First-principles data

KMo3S3 in P63/m; r2SCAN+rVV10; modulus of the molybdenum nuclear quadrupole coupling e²Qq/h: 3.60 MHz; highest pure quadrupole resonance frequency of molybdenum: 0.975 MHz; Vzz(S): -2.79 ×10²¹ V/m²; EFG asymmetry parameter η at the S site: 0.09; modulus of the sulfur nuclear quadrupole coupling e²Qq/h: 4.69 MHz; highest pure quadrupole resonance frequency of sulfur: 2.35 MHz
Pb4P6N12S in I-43m; r²SCAN; modulus of the nitrogen nuclear quadrupole coupling e²Qq/h: 3.01 MHz; highest pure quadrupole resonance frequency of nitrogen: 2.38 MHz; Vzz(S): 0.00 ×10²¹ V/m²
SrCoNiSi2 in I-4m2; r²SCAN; modulus of the cobalt nuclear quadrupole coupling e²Qq/h: 33.6 MHz; highest pure quadrupole resonance frequency of cobalt: 7.21 MHz; Vzz(Ni): -2.02 ×10²¹ V/m²; EFG asymmetry parameter η at the Ni site: 0.00; modulus of the nickel nuclear quadrupole coupling e²Qq/h: 7.92 MHz; highest pure quadrupole resonance frequency of nickel: 3.96 MHz
Sr3Mn2TiO9 in P-3m1; r2SCAN+U; modulus of the titanium nuclear quadrupole coupling e²Qq/h: 0.269 MHz; highest pure quadrupole resonance frequency of titanium: 0.058 MHz
MgGa2Se2S2 in R-3m; r2SCAN+rVV10; modulus of the gallium nuclear quadrupole coupling e²Qq/h: 31.2 MHz; highest pure quadrupole resonance frequency of gallium: 15.6 MHz; Vzz(Se): -14.6 ×10²¹ V/m²; EFG asymmetry parameter η at the Se site: 0.00; Vzz(S): 12.3 ×10²¹ V/m²; EFG asymmetry parameter η at the S site: 0.00
Gd4Cu2O in I4/mmm; r²SCAN; modulus of the oxygen nuclear quadrupole coupling e²Qq/h: 1.88 MHz; highest pure quadrupole resonance frequency of oxygen: 0.565 MHz
VNiRhZn in P4mm; r²SCAN; modulus of the zinc nuclear quadrupole coupling e²Qq/h: 5.59 MHz; highest pure quadrupole resonance frequency of zinc: 1.68 MHz
K8HBr3Cl4 in R-3m; r2SCAN+rVV10; modulus of the bromine nuclear quadrupole coupling e²Qq/h: 9.28 MHz; highest pure quadrupole resonance frequency of bromine: 4.65 MHz
Sc2RuIn2 in I4/mmm; r²SCAN; modulus of the ruthenium nuclear quadrupole coupling e²Qq/h: 97.2 MHz; highest pure quadrupole resonance frequency of ruthenium: 29.2 MHz; Vzz(In): 0.56 ×10²¹ V/m²; EFG asymmetry parameter η at the In site: 0.00; modulus of the indium nuclear quadrupole coupling e²Qq/h: 10.5 MHz; highest pure quadrupole resonance frequency of indium: 1.76 MHz
Ba2PdPt3Zn4 in P-4m2; r²SCAN; modulus of the palladium nuclear quadrupole coupling e²Qq/h: 178 MHz; highest pure quadrupole resonance frequency of palladium: 53.5 MHz
VCrFe14 in Cmmm; r²SCAN; modulus of the chromium nuclear quadrupole coupling e²Qq/h: 4.81 MHz; highest pure quadrupole resonance frequency of chromium: 2.68 MHz
NiCuSn2 in Pmma; r²SCAN; modulus of the copper nuclear quadrupole coupling e²Qq/h: 20.6 MHz; highest pure quadrupole resonance frequency of copper: 10.6 MHz
Ag2TiGeO5 in Cmc21; r²SCAN; modulus of the germanium nuclear quadrupole coupling e²Qq/h: 27.0 MHz; highest pure quadrupole resonance frequency of germanium: 4.48 MHz
MgInAs in R-3m; r2SCAN+rVV10; modulus of the indium nuclear quadrupole coupling e²Qq/h: 57.6 MHz; highest pure quadrupole resonance frequency of indium: 9.60 MHz; Vzz(As): 3.75 ×10²¹ V/m²; EFG asymmetry parameter η at the As site: 0.00; modulus of the arsenic nuclear quadrupole coupling e²Qq/h: 28.2 MHz; highest pure quadrupole resonance frequency of arsenic: 14.1 MHz
EuZrSi3O9 in P-6c2; r²SCAN; modulus of the zirconium nuclear quadrupole coupling e²Qq/h: 3.26 MHz; highest pure quadrupole resonance frequency of zirconium: 0.977 MHz; Vzz(Si): 2.31 ×10²¹ V/m²; EFG asymmetry parameter η at the Si site: 0.57
ZnAlMoO4 in Cmcm; r2SCAN+U; modulus of the aluminum nuclear quadrupole coupling e²Qq/h: 6.22 MHz; highest pure quadrupole resonance frequency of aluminum: 1.83 MHz; Vzz(Mo): -7.54 ×10²¹ V/m²; EFG asymmetry parameter η at the Mo site: 0.38; modulus of the molybdenum nuclear quadrupole coupling e²Qq/h: 4.01 MHz; highest pure quadrupole resonance frequency of molybdenum: 1.17 MHz
Rb2CuICl3 in Aea2; r2SCAN+U+rVV10; modulus of the iodine nuclear quadrupole coupling e²Qq/h: 644 MHz; highest pure quadrupole resonance frequency of iodine: 192 MHz
KNaReCl6 in P-31c; r2SCAN+rVV10; modulus of the sodium nuclear quadrupole coupling e²Qq/h: 0.971 MHz; highest pure quadrupole resonance frequency of sodium: 0.485 MHz; Vzz(Re): -0.67 ×10²¹ V/m²; EFG asymmetry parameter η at the Re site: 0.01; modulus of the rhenium nuclear quadrupole coupling e²Qq/h: 31.3 MHz; highest pure quadrupole resonance frequency of rhenium: 9.40 MHz
RbAsH2 in Pmmn; r²SCAN; modulus of the arsenic nuclear quadrupole coupling e²Qq/h: 243 MHz; highest pure quadrupole resonance frequency of arsenic: 129 MHz; Vzz(H): 1.44 ×10²¹ V/m²; EFG asymmetry parameter η at the H site: 0.18; modulus of the hydrogen nuclear quadrupole coupling e²Qq/h: 0.100 MHz; highest pure quadrupole resonance frequency of hydrogen: 0.079 MHz
TlAgScCl5 in C2/c; r2SCAN+rVV10; modulus of the scandium nuclear quadrupole coupling e²Qq/h: 11.2 MHz; highest pure quadrupole resonance frequency of scandium: 2.15 MHz
brownmillerite Ca2MnAlO5; r2SCAN+U; modulus of the manganese nuclear quadrupole coupling e²Qq/h: 10.7 MHz; highest pure quadrupole resonance frequency of manganese: 3.21 MHz; Vzz(Al): -2.47 ×10²¹ V/m²; EFG asymmetry parameter η at the Al site: 0.28; modulus of the aluminum nuclear quadrupole coupling e²Qq/h: 8.74 MHz; highest pure quadrupole resonance frequency of aluminum: 2.58 MHz
LiMnP2S6 in C2; r2SCAN+rVV10; modulus of the manganese nuclear quadrupole coupling e²Qq/h: 27.0 MHz; highest pure quadrupole resonance frequency of manganese: 8.02 MHz; Vzz(P): 1.37 ×10²¹ V/m²; EFG asymmetry parameter η at the P site: 0.77
K2CoBr5 in I4mm; r2SCAN+U+rVV10; modulus of the cobalt nuclear quadrupole coupling e²Qq/h: 68.2 MHz; highest pure quadrupole resonance frequency of cobalt: 13.1 MHz
LiCeOSe in P4/nmm; r²SCAN; modulus of the oxygen nuclear quadrupole coupling e²Qq/h: 0.314 MHz; highest pure quadrupole resonance frequency of oxygen: 0.085 MHz; Vzz(Se): -0.98 ×10²¹ V/m²; EFG asymmetry parameter η at the Se site: 0.89
Sc2TiCo2 in Immm; r²SCAN; modulus of the titanium nuclear quadrupole coupling e²Qq/h: 27.9 MHz; highest pure quadrupole resonance frequency of titanium: 5.84 MHz; Vzz(Co): -2.04 ×10²¹ V/m²; EFG asymmetry parameter η at the Co site: 0.74; modulus of the cobalt nuclear quadrupole coupling e²Qq/h: 20.8 MHz; highest pure quadrupole resonance frequency of cobalt: 4.19 MHz
HfCrSi in P-62m; r²SCAN; modulus of the chromium nuclear quadrupole coupling e²Qq/h: 7.35 MHz; highest pure quadrupole resonance frequency of chromium: 3.73 MHz
NaAlH3BP2O10 in C2/c; r²SCAN; modulus of the aluminum nuclear quadrupole coupling e²Qq/h: 3.11 MHz; highest pure quadrupole resonance frequency of aluminum: 0.889 MHz; Vzz(B): -0.172 ×10²¹ V/m²; EFG asymmetry parameter η at the B site: 0.58; modulus of the boron nuclear quadrupole coupling e²Qq/h: 0.169 MHz; highest pure quadrupole resonance frequency of boron: 0.089 MHz
NaTl3Mn2Br9 in P-3m1; r2SCAN+U+rVV10; modulus of the manganese nuclear quadrupole coupling e²Qq/h: 2.71 MHz; highest pure quadrupole resonance frequency of manganese: 0.813 MHz
La2GaAl2Si in P-6m2; r²SCAN; modulus of the gallium nuclear quadrupole coupling e²Qq/h: 10.6 MHz; highest pure quadrupole resonance frequency of gallium: 5.29 MHz; Vzz(Si): -1.23 ×10²¹ V/m²; EFG asymmetry parameter η at the Si site: 0.00
ZnIn2Ga in R3m; r²SCAN; modulus of the gallium nuclear quadrupole coupling e²Qq/h: 29.1 MHz; highest pure quadrupole resonance frequency of gallium: 14.6 MHz
SrRuGe in P4/nmm; r2SCAN+rVV10; modulus of the ruthenium nuclear quadrupole coupling e²Qq/h: 83.9 MHz; highest pure quadrupole resonance frequency of ruthenium: 25.2 MHz; Vzz(Ge): 1.34 ×10²¹ V/m²; EFG asymmetry parameter η at the Ge site: 0.00; modulus of the germanium nuclear quadrupole coupling e²Qq/h: 6.36 MHz; highest pure quadrupole resonance frequency of germanium: 1.06 MHz
MgNb2C in P63/mmc; r²SCAN; modulus of the niobium nuclear quadrupole coupling e²Qq/h: 46.1 MHz; highest pure quadrupole resonance frequency of niobium: 7.68 MHz; Vzz(C): 0.15 ×10²¹ V/m²; EFG asymmetry parameter η at the C site: 0.00